Simulation summary

crystal  space group  theory  average nearest-neighbor distance at the 5-coordinate Ag site [Å]
Ag3Cs2F6Li  C2  r²SCAN  2.384